Computed values

1. Ba2SrSc2O6 (I4/mmm): DFT-r2SCAN vib. free energy (50 K) 51 meV/atom, vib. free energy (100 K) 49 meV/atom, vib. free energy (200 K) 36 meV/atom, vib. free energy (298 K) 14 meV/atom, vib. free energy (600 K) -90 meV/atom, vib. free energy (1000 K) -287 meV/atom
2. hexagonal Hg3AsS4Cl (P63mc, no. 186): r²SCAN+rVV10 vib. free energy (50 K) 28 meV/atom, vib. free energy (100 K) 21 meV/atom, vib. free energy (200 K) -4 meV/atom, vib. free energy (298 K) -41 meV/atom, vib. free energy (600 K) -195 meV/atom, vib. free energy (1000 K) -459 meV/atom
3. rhombohedral strontium hafnium oxide Sr2Hf7O16 (R-3, no. 148): DFT-r2SCAN vib. free energy (50 K) 64 meV/atom, vib. free energy (100 K) 62 meV/atom, vib. free energy (200 K) 53 meV/atom, vib. free energy (298 K) 36 meV/atom, vib. free energy (600 K) -53 meV/atom, vib. free energy (1000 K) -227 meV/atom
4. monoclinic magnesium vanadium oxide Mg2V3O8 (C2/m, no. 12): r²SCAN+U vib. free energy (50 K) 74 meV/atom, vib. free energy (100 K) 73 meV/atom, vib. free energy (200 K) 67 meV/atom, vib. free energy (298 K) 54 meV/atom, vib. free energy (600 K) -21 meV/atom, vib. free energy (1000 K) -174 meV/atom
5. silicon clathrate IV: DFT-r2SCAN vib. free energy (50 K) 60 meV/atom, vib. free energy (100 K) 59 meV/atom, vib. free energy (200 K) 51 meV/atom, vib. free energy (298 K) 35 meV/atom, vib. free energy (600 K) -52 meV/atom, vib. free energy (1000 K) -224 meV/atom
6. trigonal lithium zirconium selenide LiZrSe2 (P-3m1, no. 164): DFT-r2SCAN vib. free energy (50 K) 31 meV/atom, vib. free energy (100 K) 27 meV/atom, vib. free energy (200 K) 8 meV/atom, vib. free energy (298 K) -22 meV/atom, vib. free energy (600 K) -157 meV/atom, vib. free energy (1000 K) -395 meV/atom
7. rhombohedral rubidium samarium sulfide RbSmS2 (R-3m, no. 166): r²SCAN+rVV10 vib. free energy (50 K) 28 meV/atom, vib. free energy (100 K) 23 meV/atom, vib. free energy (200 K) 2 meV/atom, vib. free energy (298 K) -30 meV/atom, vib. free energy (600 K) -173 meV/atom, vib. free energy (1000 K) -421 meV/atom
8. cubic intermetallic Ho6Zn23 (Fm-3m, no. 225): DFT-r2SCAN vib. free energy (50 K) 24 meV/atom, vib. free energy (100 K) 19 meV/atom, vib. free energy (200 K) -4 meV/atom, vib. free energy (298 K) -38 meV/atom, vib. free energy (600 K) -188 meV/atom, vib. free energy (1000 K) -446 meV/atom
9. hexagonal BaYGe4N7 (P63mc, no. 186): DFT-r2SCAN vib. free energy (50 K) 73 meV/atom, vib. free energy (100 K) 72 meV/atom, vib. free energy (200 K) 63 meV/atom, vib. free energy (298 K) 47 meV/atom, vib. free energy (600 K) -37 meV/atom, vib. free energy (1000 K) -203 meV/atom
10. cubic Ba2LaAsO6 (Fm-3m, no. 225): DFT-r2SCAN vib. free energy (50 K) 55 meV/atom, vib. free energy (100 K) 52 meV/atom, vib. free energy (200 K) 39 meV/atom, vib. free energy (298 K) 18 meV/atom, vib. free energy (600 K) -86 meV/atom, vib. free energy (1000 K) -281 meV/atom
11. tetragonal lanthanum vanadium nitride La3V2N6 (I4/mmm, no. 139): DFT-r2SCAN vib. free energy (50 K) 61 meV/atom, vib. free energy (100 K) 59 meV/atom, vib. free energy (200 K) 49 meV/atom, vib. free energy (298 K) 31 meV/atom, vib. free energy (600 K) -61 meV/atom, vib. free energy (1000 K) -239 meV/atom
12. NiSbSe (P213): DFT-r2SCAN vib. free energy (50 K) 28 meV/atom, vib. free energy (100 K) 24 meV/atom, vib. free energy (200 K) 5 meV/atom, vib. free energy (298 K) -26 meV/atom, vib. free energy (600 K) -164 meV/atom, vib. free energy (1000 K) -406 meV/atom
13. hexagonal manganese germanide Mn5Ge3 (P63/mcm, no. 193): DFT-r2SCAN vib. free energy (50 K) 34 meV/atom, vib. free energy (100 K) 31 meV/atom, vib. free energy (200 K) 15 meV/atom, vib. free energy (298 K) -12 meV/atom, vib. free energy (600 K) -137 meV/atom, vib. free energy (1000 K) -361 meV/atom
14. triclinic zinc tin fluoride ZnSnF4 (P-1, no. 2): DFT-r2SCAN vib. free energy (50 K) 40 meV/atom, vib. free energy (100 K) 37 meV/atom, vib. free energy (200 K) 20 meV/atom, vib. free energy (298 K) -6 meV/atom, vib. free energy (600 K) -127 meV/atom, vib. free energy (1000 K) -346 meV/atom
15. cubic Rb2GeF6 (Fm-3m): DFT-r2SCAN vib. free energy (50 K) 47 meV/atom, vib. free energy (100 K) 43 meV/atom, vib. free energy (200 K) 24 meV/atom, vib. free energy (298 K) -3 meV/atom, vib. free energy (600 K) -125 meV/atom, vib. free energy (1000 K) -344 meV/atom
16. monoclinic barium gallate (Cc, no. 9): DFT-r2SCAN vib. free energy (50 K) 62 meV/atom, vib. free energy (100 K) 59 meV/atom, vib. free energy (200 K) 47 meV/atom, vib. free energy (298 K) 27 meV/atom, vib. free energy (600 K) -70 meV/atom, vib. free energy (1000 K) -255 meV/atom
17. orthorhombic RbNa2BO3 (Pmmn, no. 59): DFT-r2SCAN vib. free energy (50 K) 71 meV/atom, vib. free energy (100 K) 69 meV/atom, vib. free energy (200 K) 56 meV/atom, vib. free energy (298 K) 36 meV/atom, vib. free energy (600 K) -61 meV/atom, vib. free energy (1000 K) -245 meV/atom
18. rhombohedral potassium gold selenide K3AuSe2 (R-3c, no. 167): r²SCAN+rVV10 vib. free energy (50 K) 19 meV/atom, vib. free energy (100 K) 11 meV/atom, vib. free energy (200 K) -18 meV/atom, vib. free energy (298 K) -60 meV/atom, vib. free energy (600 K) -230 meV/atom, vib. free energy (1000 K) -516 meV/atom
19. double perovskite Ba2CoMoO6: r²SCAN+U vib. free energy (50 K) 56 meV/atom, vib. free energy (100 K) 54 meV/atom, vib. free energy (200 K) 43 meV/atom, vib. free energy (298 K) 23 meV/atom, vib. free energy (600 K) -76 meV/atom, vib. free energy (1000 K) -263 meV/atom
20. rhombohedral YAsO3 (R3m, no. 160): DFT-r2SCAN vib. free energy (50 K) 62 meV/atom, vib. free energy (100 K) 59 meV/atom, vib. free energy (200 K) 47 meV/atom, vib. free energy (298 K) 28 meV/atom, vib. free energy (600 K) -69 meV/atom, vib. free energy (1000 K) -254 meV/atom
21. double perovskite Sr2CaIrO6: DFT-r2SCAN vib. free energy (50 K) 58 meV/atom, vib. free energy (100 K) 56 meV/atom, vib. free energy (200 K) 44 meV/atom, vib. free energy (298 K) 25 meV/atom, vib. free energy (600 K) -73 meV/atom, vib. free energy (1000 K) -259 meV/atom
22. orthorhombic TiPN3 (Amm2, no. 38): DFT-r2SCAN vib. free energy (50 K) 97 meV/atom, vib. free energy (100 K) 97 meV/atom, vib. free energy (200 K) 92 meV/atom, vib. free energy (298 K) 82 meV/atom, vib. free energy (600 K) 21 meV/atom, vib. free energy (1000 K) -111 meV/atom
23. Ag2TiI6O18 (R-3): DFT-r2SCAN vib. free energy (50 K) 60 meV/atom, vib. free energy (100 K) 57 meV/atom, vib. free energy (200 K) 43 meV/atom, vib. free energy (298 K) 21 meV/atom, vib. free energy (600 K) -84 meV/atom, vib. free energy (1000 K) -278 meV/atom
24. Ba2Ag2SeSF2 (P4mm): DFT-r2SCAN vib. free energy (50 K) 24 meV/atom, vib. free energy (100 K) 18 meV/atom, vib. free energy (200 K) -7 meV/atom, vib. free energy (298 K) -43 meV/atom, vib. free energy (600 K) -198 meV/atom, vib. free energy (1000 K) -464 meV/atom